Simulation summary

According to SevenNet-0 (machine-learned potential), NaHf2ZrO6 (space group Cm) (remark: doubtful: the cell and its end members may not have kept one structure) has an energy of mixing ΔE_mix (reference states: NaZr₃O₆ and NaHf₃O₆, both in space group Cm) of -9.563 meV/atom.
According to HSE06, a neutral missing rhodium atom (14-fold site) in Ti₂NbRh₃ (space group P4/mmm) (24-atom supercell) has a near-Fermi-level density of states (DOS, window half-width ≈ 0.4 eV) of 0.470 states/eV per atom.
According to r2SCAN, Hf substituting for Nb (site 3 of 3) in TaNb5Mo6 (space group C2/m) (1 in 10) has a near-Fermi-level density of states (DOS, window half-width ≈ 0.4 eV) of 0.771 states/eV per atom.
At the PBEsol level, Fe2CoNi (space group Pmmm) shows an a-axis lattice constant of 2.483 Å, a unit-cell parameter b of 3.477 Å, a c of 4.999 Å, a density of 8.824 g/cm3, a mean nearest-neighbour (NN) spacing of 2.473 Å and a mean interatomic distance between iron and its 12 nearest neighbouring atoms of 2.480 Å.
At the PBEsol level, a silicon substitutional on carbon (next to 3 Ta and 3 Ti) in TiTa₅Al₂C₄ (space group P-3m1) (6.25% Si substitution) shows a near-Fermi-level density of states (DOS, window half-width ≈ 0.4 eV) of 0.261 states/eV per atom.
At the r2SCAN level, a neutral nickel self-interstitial in NiNbGe₂ (space group P4/nmm) (32-atom supercell, referenced to the pure elements) (remark: doubtful) shows an E_f of 0.86 eV.
According to PBEsol, a neutral barium self-interstitial in Ba₂Au₃Sn₄Bi (space group P-4m2) (30-atom supercell, referenced to the pure elements) (remark: doubtful) has an E_f of 0.84 eV.
According to HSE12, a (10-10)-oriented surface of Zr₃CoNi₂Al₃ (space group P-62m) (d_slab = 17.6 Å) has a near-Fermi-level density of states (DOS, window half-width ≈ 0.2 eV) of 0.455 states/eV per atom.
According to r2SCAN, a titanium substitutional on hafnium (next to 2 Au, 6 Hf and 5 Zn) in Hf₄AuZn₃ (space group Pmm2) (site fraction 1/16) has an energy of substitution of 0.19 eV.
At the SevenNet-l3i5 (machine-learned potential) level, a (100)-oriented surface of ordered W₀.₇₅Mo₀.₂₅ (space group P4/nmm) (d_slab = 7.9 Å) shows a specific surface energy of 4.80 J m-2.
At the r2SCAN level, TiNiGe₂ (space group P4/nmm) shows an atomic volume of 14.5 Å³/atom.
According to PBEsol, ordered Mg₀.₅Zn₀.₅F (space group R-3m) has a near-Fermi-level density of states (DOS, window half-width ≈ 0.4 eV) of 0.131 states/eV per atom.
According to rVV10, a film with its surfaces parallel to the (100) planes of MgLaY (with a thickness of about 8 Å) has a near-Fermi-level density of states (DOS, window half-width ≈ 0.2 eV) of 1.407 states/eV per atom.
At the MS-B86bl level, the (101) surface of Ti5Sb3 (space group I4/mcm) (4.8 Å film) shows a work function of 4.14 eV.
At the r2SCAN level, a (110)-oriented surface of HfRuSb (space group F-43m) (d_slab = 13.2 Å) shows a near-Fermi-level density of states (DOS, window half-width ≈ 0.2 eV) of 0.886 states/eV per atom.
According to HSE06, Sr₆Cu₅AgZn₆ (space group P-6) has a near-Fermi-level density of states (DOS, window half-width ≈ 0.4 eV) of 0.493 states/eV per atom.